First-principles data

* amorphous In-Ga-Zn oxide (In:Ga:Zn = 3:1:1), O atom (neighbours Zn at 1.96 Å (which has 4 O), In at 2.13 Å (6 O), In at 2.13 Å (6 O), In at 2.18 Å (6 O)), defect-free, quenched sample 6, 1 eV broadening, energy scale calibrated to ZnO's measured peak: r²SCAN with half a core hole (remark: not checked against measurements; a learned potential made the glass) O K-edge XAS peak cross-section (1st of 2 peaks) 0.96 Mb, absolute height of the 2nd of 2 peaks in the oxygen K-edge absorption spectrum 1.14 Mb
* hydroxylated monoclinic HfO2(-111) surface (2.3 terminal OH/nm², 2.3 bridging OH/nm²), C atom (bonded to H, O and 2 C; one of 4 alike) of intact adsorbed Ti(OiPr)4, θ = 0.57 nm⁻²: HSE06 ΔSCF on r²SCAN+rVV10 geometries (remark: not checked against measurements) core-level C 1s binding-energy shift (relative to C bonded to H, O and 2 C in gaseous Ti(OiPr)4) -0.58 eV
* scission of Si3H8* into SiH3SiH2* and SiH3* on Si-terminated WSi2 (112) in its tetragonal form, precovered with 4.8 CH3 per nm², periodic surface cell of 1.24 square nanometres: harmonic transition-state theory on RPBE//rev-vdW-DF2 (remark: the layer rearranges into a higher form than its reference, and a lower one may exist; the barrier may be too high, as the path starts above the reactants' lowest state; DFT didn't follow the whole path) lg(k_rev/s⁻¹) at 300 °C, site-normalised, unit coverages 6.9
* (Zn, Hf)-codoped w-Al0.75Sc0.25N with Zn on 2.08% and Hf on 2.08% of cation sites, stress-free, one Al34Sc12HfZnN48 SQS, homogeneous ferroelectric reversal along the path through the layered-hexagonal nonpolar reference: r²SCAN+rVV10 average displacement of the anions with respect to the cations 1.092 Å, path-averaged effective charge of an anion -3.00 e
* NH2/NH-terminated β-Si3N4(0001) (6.0 NH2 nm⁻², 6.0 NH nm⁻²), band of the antisymmetric Si-N stretch of NH bonded to two Si (2 modes per cell) at the reacting site before the step N-H* + MoCl5 → N-MoCl4* + HCl, slab model with a cell area of 1.5 nm²: DFT (PBEsol) (remark: not checked against measurements; less sure, as it couples to atoms that were held) surface-normal component of the infrared intensity per cell 6.0 km/mol
* N on O's site with added F near the interface of amorphous SiO2 on amorphous InGaZnO4 (model 2), in the amorphous InGaZnO4, 3.5 Å away from interface 1: r2SCAN meta-GGA (remark: one site in one model; its depth differs with its charge; not checked against measurements) binding energy of F relative to a free F atom (positive if bound), charge state -1 before and after binding 2.77 eV, binding energy of F relative to a free F atom (positive if bound), Fermi level at the CBM of amorphous InGaZnO4 3.73 eV
* p(2×2) asymmetric-dimer reconstruction of clean Si(100), Si atom (bonded to 2 H and 2 N) of intact adsorbed SiH2(NHtBu)2, θ = 0.42 nm⁻²: PBEsol ΔSCF on r²SCAN+rVV10 geometries (remark: not checked against measurements; at best metastable, as a reacted form is lower) core-level Si 2p3/2 binding-energy shift (relative to Si bonded to 2 H and 2 N in gaseous SiH2(NHtBu)2) 0.09 eV
* ZrSi2 in Cmcm, B migration by the interstitial mechanism, at rest B takes a site of Si and pushes that atom out: RPBE on rescaled r²SCAN geometries (remark: not checked against measurements; an unconverged hop may be higher) classical (010) in-plane migration barrier (no ZPE) 1.07 eV, diffusion barrier in the (010) plane with r2SCAN zero-point correction 1.06 eV
* the gas-phase protolysis PtCl2(CO)2 + H2O2 → Pt(OOH)Cl(CO)2 + HCl: ωB97M-V//ωB97X-D3(BJ) Eckart tunneling coefficient of the highest-lying transition state at 100 °C 1, Eckart tunneling coefficient of the highest-lying transition state at 200 °C 1, Eckart tunneling coefficient of the highest-lying transition state at 300 °C 1, Eckart tunneling coefficient of the highest-lying transition state at 400 °C 1
* Si0.5Ge0.5(100)-(2×1) with the dangling bond of every dimer atom saturated by one H, surface Si atom (bonded to 2 Ge, and to N of the adsorbate; level with the adsorbate-free surface's top heavy atom) beside intact adsorbed NH, θ = 0.82 nm⁻²: PBEsol ΔSCF on r²SCAN+rVV10 geometries (remark: one random arrangement of the alloy; at best metastable, as a reacted form is lower; a bond of the surface opens) Si 2p3/2 core-level binding energy (CLBE, from the surface's pre-adsorption vacuum level, aligned to one measured peak) 104.41 eV, Si 2p3/2 BE shift from the substrate signal 0.33 eV
* the reaction CHCN* → CH* + CN* on Hf/N-terminated HfN(100): rev-vdW-DF2 (remark: the barrier may be too low, as DFT didn't follow the whole path) C–C separation in the transition state of the bond undergoing scission 2.16 Å, magnitude of the imaginary vibrational wavenumber at the saddle point, slab kept rigid 270 1/cm, net adsorbate charge at the transition state from Bader analysis -1.79 e, zero-point energy contribution to the forward activation barrier -0.10 eV
* amorphous Ga-Zn mixed oxide with a molar Ga-to-Zn ratio of 5:1, O atom (bonded to 3 Ga and 1 Zn; to 3 Ga without the defect; 2.86 Å from the defect) at an O vacancy holding two H (charge 0; as two H on metals; the missing O was bonded to 3 Ga; nearest metals Ga at 1.9 Å, Ga at 2.1 Å, Ga at 2.6 Å, Ga at 3.0 Å and Ga at 3.4 Å): HSE06 on r²SCAN geometries (remark: such values missed their lab check; a learned potential made the glass) nuclear quadrupole coupling constant C_Q of ¹⁷O -3.64 MHz
* wurtzite GaN in P63mc, Sc on Ga's site next to Si on Ga's site, charge +1, C1 symmetry, atom: the defect's Si, with 4 N as neighbours: r2SCAN meta-GGA maximum eigenvalue of the atom's 3×3 on-site Hessian block (all other atoms frozen) 32.1 eV/Å², on-site IFC (intermediate axis, other atoms fixed) 30.2 eV/Å², lowest eigenvalue of the single-atom Hessian (all other atoms frozen) 28.3 eV/Å²
* 4H-SiC in P63mc, S on C's site next to vanadium (V, which isn't a vacancy) on Si's site, 4H polytype, charge 0, spin 3/2, on the quasi-cubic site of C and the quasi-cubic site of Si, about Cs symmetry, nucleus: V with 4 C at 2.02 to 2.49 Å and 1 S at 2.30 Å, part of the defect and with the most spin: DD-PBE0 on HSE06 geometries net unpaired spin inside the atomic Voronoi polyhedron 2.151 electrons
* amorphous 5:1:6 indium-gallium-zinc oxide, H atom (neighbours Zn at 1.86 Å (which has 3 O), In at 2.02 Å (5 O), In at 2.02 Å (2 O); nearest O at 2.70 and 2.71 Å) at an O vacancy holding one H (charge 0; as H on metal; the missing O was bonded to 2 In and 2 Zn; nearest metals In at 1.6 Å, In at 2.1 Å, Zn at 2.3 Å, Zn at 3.1 Å and Zn at 3.5 Å): LAK on r²SCAN geometries (remark: a learned potential made the glass; it may ionize in a larger cell; this form is never the stable one in HSE06) atomic s spin population ρ_s in the PAW sphere 0.032 electrons
* β-gallium oxide in C2/m, tellurium dopant on an oxygen site (TeO), charge +1, spin 1/2, on the O site with 3 Ga at a mean 1.91 Å, about Cs symmetry, nucleus: Ga with 4 O at 1.82 to 1.89 Å, 3.12 Å from the atom with the most spin, mean of 2 alike: DD-PBE0 on HSE06 geometries (remark: this charge is never the stable one) ⁶⁹Ga quadrupole coupling constant 18.4 MHz, net unpaired spin inside the atomic Voronoi polyhedron 0.009 electrons